Calculated properties

Calculations on BaCaCuAl (R3m) with r2SCAN+rVV10 yield an exfoliation energy of 36.9 meV/Å^2, an exfoliation energy of 151 meV atom⁻¹, a monolayer DOS at EF of 0.47 per eV per atom, a vacuum level difference between the two sides of the monolayer of 0.11 eV and an overall nucleus-to-nucleus thickness of the 2D sheet of 3.93 Å.
Calculations on CsPCl₄ (C2/m) with r2SCAN+rVV10 yield an exfoliation energy of 6.0 meV/Å^2, an exfoliation energy of 19 meV atom⁻¹, an exfoliation energy relative to a lower-energy bulk stacking of 8.8 meV/Å^2 and a monolayer ionization potential of 6.37 eV.
Calculations on Na₂OsCl₆ (R3̄) with r2SCAN+rVV10 yield an exfoliation energy of 12.1 meV/Å^2, an exfoliation energy of 52 meV atom⁻¹, a monolayer ionization potential of 6.40 eV and a depth of the monolayer conduction band minimum below the vacuum level of 5.85 eV.
Calculations on CoNb2Se6 (C2/m) with r2SCAN+rVV10 yield an exfoliation energy of 22.1 meV/Å^2, an exfoliation energy of 77 meV atom⁻¹, a monolayer DOS at EF of 0.13 per eV per atom, a monolayer WF of 5.47 eV and a monolayer total magnetic moment of 0.74 μB per formula unit.
Calculations on CeYC2Br2 (Cm) with r2SCAN+rVV10 yield an exfoliation energy of 14.1 meV/Å^2, an exfoliation energy of 32 meV atom⁻¹, a monolayer DOS at EF of 0.39 per eV per atom, a monolayer WF of 4.71 eV and a monolayer total magnetic moment of 0.92 μB per formula unit.
With r2SCAN+rVV10, we obtain for SbSeI (P2₁/m) an exfoliation energy of 12.9 meV/Å^2, an exfoliation energy of 65 meV atom⁻¹ and an exfoliation energy relative to a lower-energy bulk stacking of 13.6 meV/Å^2.
Calculations on Nb₂WS₆ (C2/m) with r2SCAN+rVV10 yield an exfoliation energy of 23.4 meV/Å^2, an exfoliation energy of 75 meV atom⁻¹, an exfoliation energy relative to a lower-energy bulk stacking of 25.1 meV/Å^2, a monolayer DOS at EF of 0.29 per eV per atom and an energy overlap between the valence and conduction bands of a single layer of 0.18 eV.
With r2SCAN+rVV10, we obtain for Ni₃RhSe₈ (P3̄m1) an exfoliation energy of 35.4 meV/Å^2, an exfoliation energy of 131 meV atom⁻¹, a monolayer DOS at EF of 0.27 per eV per atom, a monolayer WF of 5.52 eV and an overall nucleus-to-nucleus thickness of the 2D sheet of 2.65 Å.
With r2SCAN+rVV10, we obtain for AsP₅ (Cm) an exfoliation energy of 23.9 meV/Å^2, an exfoliation energy of 93 meV atom⁻¹, a vacuum level difference between the two sides of the monolayer of 0.26 eV, an overall nucleus-to-nucleus thickness of the 2D sheet of 3.00 Å and an interlayer distance in the bulk crystal of 5.32 Å.
Calculations on NbNi₂Te₂Se (P2₁/m) with r2SCAN+rVV10 yield an exfoliation energy of 22.7 meV/Å^2, an exfoliation energy of 72 meV atom⁻¹, an exfoliation energy relative to a lower-energy bulk stacking of 23.3 meV/Å^2, a monolayer DOS at EF of 0.32 per eV per atom and a monolayer WF of 4.83 eV.
With r2SCAN+rVV10, we obtain for Ba₂SrZn₂Ge₂ (R3̄m) an exfoliation energy of 40.9 meV/Å^2, an exfoliation energy of 96 meV atom⁻¹, an exfoliation energy relative to a lower-energy bulk stacking of 41.2 meV/Å^2 and a monolayer WF of 2.77 eV.
Calculations on MnPSe3 (R-3) with r2SCAN+rVV10 yield an exfoliation energy of 16.5 meV/Å^2, an exfoliation energy of 58 meV atom⁻¹, a monolayer ionization potential of 5.79 eV and a depth of the monolayer conduction band minimum below the vacuum level of 4.09 eV.
With r2SCAN+rVV10, we obtain for CdSn₂Cl₆ (C2/m) an exfoliation energy of 21.1 meV/Å^2, an exfoliation energy of 104 meV atom⁻¹ and an interlayer binding energy without relaxation of the isolated layer of 25.9 meV/Å^2.
With r2SCAN+rVV10, we obtain for KSnH (P2₁/m) an exfoliation energy of 24.4 meV/Å^2, an exfoliation energy of 100 meV atom⁻¹ and a monolayer ionization potential of 2.79 eV.
Calculations on ordered SnI₀.₅Br₁.₅ (C2/m) with r2SCAN+rVV10 yield an exfoliation energy of 12.4 meV/Å^2, an exfoliation energy of 71 meV atom⁻¹, an interlayer binding energy without relaxation of the isolated layer of 15.0 meV/Å^2 and a monolayer ionization potential of 6.38 eV.
Calculations on CuNiS₄ (C2/c) with r2SCAN+rVV10 yield an exfoliation energy of 18.2 meV/Å^2, an exfoliation energy of 90 meV atom⁻¹, an interlayer binding energy without relaxation of the isolated layer of 24.9 meV/Å^2, a monolayer DOS at EF of 0.51 per eV per atom and a monolayer WF of 5.15 eV.
Calculations on AsP (P2/m) with r2SCAN+rVV10 yield an exfoliation energy of 23.5 meV/Å^2, an exfoliation energy of 92 meV atom⁻¹, an exfoliation energy relative to a lower-energy bulk stacking of 26.3 meV/Å^2, a monolayer ionization potential of 5.08 eV and a depth of the monolayer conduction band minimum below the vacuum level of 4.00 eV.
With r2SCAN+rVV10, we obtain for NpHAt₂ (R3m) an exfoliation energy of 16.8 meV/Å^2, an exfoliation energy of 63 meV atom⁻¹, a vacuum level difference between the two sides of the monolayer of 0.27 eV and an overall nucleus-to-nucleus thickness of the 2D sheet of 4.52 Å.
Calculations on CrSbTe₄ (C2/m) with r2SCAN+rVV10 yield an exfoliation energy of 20.4 meV/Å^2, an exfoliation energy of 100 meV atom⁻¹, an interlayer binding energy without relaxation of the isolated layer of 26.3 meV/Å^2, an exfoliation energy relative to a lower-energy bulk stacking of 21.6 meV/Å^2 and a monolayer DOS at EF of 0.26 per eV per atom.
Calculations on BaSr₃Ni (Pmn2₁) with r2SCAN+rVV10 yield an exfoliation energy of 45.2 meV/Å^2, an exfoliation energy of 275 meV atom⁻¹, a monolayer DOS at EF of 0.82 per eV per atom, a monolayer WF of 2.48 eV and an overall nucleus-to-nucleus thickness of the 2D sheet of 4.98 Å.
With r2SCAN+rVV10, we obtain for Cu₂TeBr₈ (C2/m) an exfoliation energy of 10.9 meV/Å^2, an exfoliation energy of 67 meV atom⁻¹ and a monolayer ionization potential of 6.43 eV.
With r2SCAN+rVV10, we obtain for VSe₂ (C2/m) an exfoliation energy of 21.3 meV/Å^2, an exfoliation energy of 71 meV atom⁻¹, an exfoliation energy relative to a lower-energy bulk stacking of 23.1 meV/Å^2, a monolayer DOS at EF of 0.43 per eV per atom and a monolayer WF of 5.41 eV.
Calculations on Ta2PdTe6 (C2/m) with r2SCAN+rVV10 yield an exfoliation energy of 21.7 meV/Å^2, an exfoliation energy of 89 meV atom⁻¹, a monolayer DOS at EF of 0.20 per eV per atom, an energy overlap between the valence and conduction bands of a single layer of 0.22 eV and a monolayer WF of 4.84 eV.
With r2SCAN+rVV10, we obtain for Nb3SBr3Cl4 (P3m1) an exfoliation energy of 17.7 meV/Å^2, an exfoliation energy of 67 meV atom⁻¹, a vacuum level difference between the two sides of the monolayer of 1.10 eV, an overall nucleus-to-nucleus thickness of the 2D sheet of 3.46 Å and a strain ε of the layer when freed from the bulk of 0.0 %.